Simulation summary

O on C's site in C (Fd-3m) (charge -2) was studied in r²SCAN (remark: such values missed their lab check), where its initial-state C 1s binding-energy shift from the perfect crystal (mean over 2 atoms 2.6 Å from the defect's centre, the higher in value of 2 sorts there) equals -1.16 eV, its initial-state C 1s binding-energy shift from the perfect crystal (one atom 2.8 Å from the defect's centre) equals -1.31 eV and its initial-state C 1s binding-energy shift from the perfect crystal (mean over 4 atoms 2.9 Å from the defect's centre) equals -2.12 eV.